Computed values

[M06-SX] AgGa2AsSeS (space group C2221) (remark: doubtful: it includes the strain energy of another functional's geometry): excess enthalpy over a mechanical mixture of I-4m2 AgGa2AsSe2 and I-4m2 AgGa2AsS2 = -3.693 meV/atom
[WC] Ag2Ga4As2SeS3 (space group C2) (remark: doubtful: it includes the strain energy of another functional's geometry): excess enthalpy over a mechanical mixture of I-4m2 AgGa2AsSe2 and I-4m2 AgGa2AsS2 = -0.628 meV/atom